Formula & System & Functional & Remark & Result \\
\hline
V_O defect in the interface region of a-HfO$_{2}$ on a-InGa$_{3}$Zn$_{2}$O$_{8}$ & 1.7 Å into the amorphous InGa3Zn2O8 from interface 2, total charge +1, reaction: H in the O vacancy → the vacancy + H on a nearby anion & r2SCAN meta-GGA & one path at one site in one model; not checked against measurements & forward reaction barrier 1.43 eV; E$_{a}$,rev 1.59 eV; ΔE = E$_{final}$ − E$_{initial}$ -0.17 eV \\
O dangling bond (backed by one Si) near the interface of SiO2 on Si0.75Ge0.25(001) strained to Si & 5.3 Å into the amorphous SiO2 from interface 1, total charge 0, reaction: O-H + H′2 → O-H′ + HH′ & HSE06 hybrid DFT & one path at one site in one model; the reactants have a lower arrangement; this method missed its lab check & forward reaction barrier 2.80 eV \\
regular Al–O bond near the interface between amorphous In$_{3}$GaZn$_{2}$O$_{8}$ and amorphous Al$_{2}$O$_{3}$ on top of it & 0.1 Å into the amorphous In3GaZn2O8 from interface 1, total charge 0, reaction: Al-O + H2 → Al-H + H-O & HISS & one path at one site in one model; not checked against measurements & forward reaction barrier 2.29 eV; E$_{a}$,rev 0.96 eV; ΔE = E$_{final}$ − E$_{initial}$ 1.32 eV \\
a Ge dangling bond (backed by three O) near the interface of GeO2 on Ge(001) & 3.7 Å into the amorphous GeO2 from interface 2, total charge 0, reaction: Ge-H → bare Ge + H on a nearby anion & HSE06 hybrid DFT & one path at one site in one model; not checked against measurements & forward reaction barrier 1.13 eV; E$_{a}$,rev 0.06 eV; ΔE = E$_{final}$ − E$_{initial}$ 1.07 eV \\
a Si dangling bond (backed by two C and one N) near the interface of nitrided SiO2 on 4H-SiC(11-20) & 0.6 Å into the 4H-SiC from interface 1, total charge 0, reaction: Si-H + HF → Si-F + H2 & RPBE & one path at one site in one model; not checked against measurements & forward reaction barrier 1.11 eV \\
regular Al-O bond near the interface of amorphous Al2O3 on β-Ga2O3(-201) & 1.7 Å into the amorphous Al2O3 from interface 1, total charge 0, reaction: among the atoms of Al-O + H2, a step that breaks Al-O and forms Al-H & HSE06 hybrid DFT & one path at one site in one model; a more direct path may be much lower; an end point may not be fully relaxed; the path dips below its start; not checked against measurements & forward reaction barrier 0.19 eV \\
dangling bond on an As atom bonded to two Ga and one Al, close to the interface of As-terminated GaAs(001) with Al$_{2}$O$_{3}$ & 1.0 Å into the GaAs from interface 2, the lower As-terminated (001) face of GaAs against Al2O3, total charge 0, reaction: As• + H2 → As-H + H & r2SCAN+rVV10 & one path at one site in one model; the released atom ends up bonded, not free; not checked against measurements & forward reaction barrier 0.48 eV \\
twofold-coordinated N with a dangling bond (bonded to two Si) near the Si$_{3}$N$_{4}$/Si(001) interface & 4.1 Å into the amorphous Si3N4 from interface 2, total charge 0, reaction: N• + H2 → N-H + H & HISS & one path at one site in one model; the start was held apart, and is no minimum; the H2 is bound to the site; the released atom ends up bonded, not free; a doubtful saddle; no saddle lies above both ends; a carrier stays in the bands, so the reacting atoms have another charge; not checked against measurements & forward reaction barrier 0.00 eV \\
near-interface Si dangling bond with three O back-bonds at SiO$_{2}$/Si-strained Si$_{0.5}$Ge$_{0.5}$(001) & 3.6 Å into the amorphous SiO2 from interface 2, total charge 0, reaction: Si• + HF → Si-F + H & r2SCAN meta-GGA & one path at one site in one model; the released atom ends up bonded, not free; more than one step, with one saddle converged; not checked against measurements & forward reaction barrier 1.00 eV \\
an O vacancy near the interface of Al2O3 on GaN(0001) & 4.8 Å into the amorphous Al2O3 from interface 1, the Ga face, (0001), of GaN against Al2O3, total charge 0, reaction: the O vacancy + H2 → 2 H on its cations & RPBE & one path at one site in one model; not checked against measurements & forward reaction barrier 1.08 eV; E$_{a}$,rev 1.92 eV; ΔE = E$_{final}$ − E$_{initial}$ -0.84 eV \\
Si dangling bond back-bonded to three N atoms near the interface of Si$_{3}$N$_{4}$ on the polar faces of Al$_{0.25}$Ga$_{0.75}$N & 1.0 Å into the amorphous Si3N4 from interface 2, the N face, (000-1), of Al0.25Ga0.75N against Si3N4, total charge 0, reaction: Si• + H2 → Si-H + H & HISS & one path at one site in one model; not checked against measurements & forward reaction barrier 0.58 eV \\
Si dangling bond back-bonded to two Si and one O near the HfO$_{2}$/Si(001) interface & 0.4 Å into the Si from interface 1, the upper (001) face of Si against HfO2, total charge 0, reaction: Si• + H2 → Si-H + H & RPBE & one path at one site in one model; the released atom ends up bonded, not free; the same calculation in HSE06 missed its lab check & forward reaction barrier 0.82 eV \\
regular O site near the interface between amorphous InGaZnO$_{4}$ and amorphous Al$_{2}$O$_{3}$ on top of it & 2.0 Å into the amorphous Al2O3 from interface 2, total charge +1, reaction: O-H → H on another O, sought towards the channel's middle & HSE06 hybrid DFT & one path at one site in one model; not checked against measurements & forward reaction barrier 0.39 eV; E$_{a}$,rev 0.21 eV; ΔE = E$_{final}$ − E$_{initial}$ 0.18 eV \\
O vacancy near the interface of HfO$_{2}$/SiO$_{2}$ on Si(001) & 4.5 Å into the amorphous HfO2 from interface 2, the first interface of SiO2 with HfO2, total charge 0, reaction: the O vacancy + H2 → 2 H on its cations & r2SCAN meta-GGA & one path at one site in one model; not checked against measurements & forward reaction barrier 0.27 eV; E$_{a}$,rev 1.93 eV; ΔE = E$_{final}$ − E$_{initial}$ -1.66 eV \\
Si dangling bond back-bonded to two Si and one O near the SiO$_{2}$/Si(001) interface & 1.2 Å into the Si from interface 1, total charge 0, reaction: Si-H → H in one of that atom's back bonds & r2SCAN meta-GGA & one path at one site in one model; the same calculation in HSE06 missed its lab check & forward reaction barrier 2.00 eV; E$_{a}$,rev 0.09 eV; ΔE = E$_{final}$ − E$_{initial}$ 1.92 eV \\
missing O atom near the interface of a Si$_{4}$O$_{5}$N$_{2}$ film on Si(001) & 0.3 Å into the amorphous Si4O5N2 from interface 1, total charge 0, reaction: Si-Si + H2O → Si-OH + H-Si & r2SCAN+rVV10 & one path at one site in one model; an end point may not be fully relaxed; more than one step, with one saddle converged; the path dips below its start; not checked against measurements & forward reaction barrier 0.44 eV \\
V_O defect in the interface region of a-La$_{2}$O$_{3}$ on a-SiO$_{2}$ & 1.8 Å into the amorphous La2O3 from interface 1, total charge +2, reaction: H in the O vacancy + H on a nearby anion → the vacancy + H2 & r2SCAN meta-GGA & one path at one site in one model; not checked against measurements & forward reaction barrier 0.52 eV; E$_{a}$,rev 0.16 eV; ΔE = E$_{final}$ − E$_{initial}$ 0.36 eV \\
regular Si–O bond near the interface between amorphous InGaZnO$_{4}$ and amorphous SiO$_{2}$ on top of it & 0.1 Å into the amorphous InGaZnO4 from interface 2, total charge 0, reaction: Si-O + H2 → Si-H + H-O & HSE06 hybrid DFT & one path at one site in one model; an end point may not be fully relaxed; more than one step, with one saddle converged; the path dips below its start; not checked against measurements & forward reaction barrier 1.86 eV \\
an O vacancy near the interface of amorphous HfO2 on amorphous Al2O3 & 1.9 Å into the amorphous Al2O3 from interface 1, total charge +2, reaction: H in the O vacancy + H on a nearby anion → the vacancy + H2 & r2SCAN meta-GGA & one path at one site in one model; not checked against measurements & forward reaction barrier 0.44 eV; E$_{a}$,rev 0.11 eV; ΔE = E$_{final}$ − E$_{initial}$ 0.34 eV \\
Si dangling bond (backed by one Ge, one O and one Si) near the interface of HfO$_{2}$/SiO$_{2}$ on Si$_{0.75}$Ge$_{0.25}$(001) strained to Si & 0.6 Å into the Si0.75Ge0.25 from interface 1, the upper (001) face of Si0.75Ge0.25 against SiO2, total charge 0, reaction: Si-H + HCl → Si-Cl + H2 & HSE06 hybrid DFT & one path at one site in one model; not checked against measurements & forward reaction barrier 2.61 eV; E$_{a}$,rev 2.05 eV; ΔE = E$_{final}$ − E$_{initial}$ 0.56 eV \\
O vacancy near the interface of SiO$_{2}$ on polar GaN surfaces & 3.0 Å into the amorphous SiO2 from interface 1, the Ga face, (0001), of GaN against SiO2, total charge 0, reaction: Si-Si + H2 → Si-H + H-Si & HSE06 hybrid DFT & one path at one site in one model; may include a change elsewhere in the stack; not checked against measurements & forward reaction barrier 2.64 eV; E$_{a}$,rev 2.73 eV; ΔE = E$_{final}$ − E$_{initial}$ -0.09 eV \\
missing N atom near the interface of a Si$_{2}$N$_{2}$O film on Si(001) & 1.4 Å into the amorphous Si2N2O from interface 1, total charge +2, reaction: H in the N vacancy → the vacancy + H on a nearby anion & HSE06 hybrid DFT & one path at one site in one model; not checked against measurements & forward reaction barrier 1.51 eV \\
regular In–O bond near the interface between amorphous InGaZn$_{4}$O$_{7}$ and amorphous Al$_{2}$O$_{3}$ on top of it & 2.0 Å into the amorphous InGaZn4O7 from interface 2, total charge 0, reaction: In-O + H2 → In-H + H-O & HISS & one path at one site in one model; not checked against measurements & forward reaction barrier 0.64 eV; E$_{a}$,rev 0.74 eV; ΔE = E$_{final}$ − E$_{initial}$ -0.10 eV \\
an O vacancy near the interface of amorphous HfO2 on amorphous InGaZnO4 & 2.0 Å into the amorphous InGaZnO4 from interface 2, total charge 0, reaction: the O vacancy + H2 → 2 H on its cations & HISS & one path at one site in one model; not checked against measurements & forward reaction barrier 0.99 eV; E$_{a}$,rev 1.29 eV; ΔE = E$_{final}$ − E$_{initial}$ -0.30 eV \\